compound; case; method; remark; lowest-energy charge state with the Fermi level at the Si₀.₇₅Ge₀.₂₅ valence band edge [e]; q (EF at Si₀.₇₅Ge₀.₂₅ CBM) [e]
near-interface Si dangling bond backed by three O, SiO₂ on Si₀.₇₅Ge₀.₂₅(110) strained to Si; 4.3 Å from interface 2 on the amorphous SiO₂ side; DFT-r2SCAN; "one site in one model; shallow levels aren't counted"; 1; 0.00
interstitial hydrogen close to the interface of a HfO₂/SiO₂ bilayer on (001)-oriented Si₀.₇₅Ge₀.₂₅ biaxially strained to the Si lattice constant; Si₀.₇₅Ge₀.₂₅ side of interface 4 with SiO₂ (lower Si₀.₇₅Ge₀.₂₅(001) face), distance 0.5 Å, bonded neighbors 1 Si for charge +1 and 1 Si for charge -1; DFT-HSE06; "one site in one model; shallow levels aren't counted"; 1; -1